First-principles data

| Formula | Space group | Case | Method | Result |
|---|---|---|---|---|
| CTi7 | R3m | - | PBEsol, harmonic | lowest optical phonon at Γ (negative if imaginary) by PBEsol 60 cm⁻¹; highest phonon at Γ without the LO shift by PBEsol 672 cm⁻¹; lowest phonon among the waves that double the cell (negative if imaginary) by PBEsol 30 cm⁻¹; most imaginary phonon (negative, or 0 if there is none) by PBEsol 0 cm⁻¹; top of the phonon spectrum by PBEsol 710 cm⁻¹; mean phonon frequency by PBEsol 260 cm⁻¹ |
| TlBa2PbO6 | R-3 | wavelength: 633, thickness: 200 | PBEsol | chroma C* 6; share of sunlight that a flat surface absorbs 72 %; transmittance of daylight through a film 200 nm thick 2 %; width of the hyperbolic range of photon energy 0.00 eV; contrast of the reflectance between polarisations at 633 nm 2 points |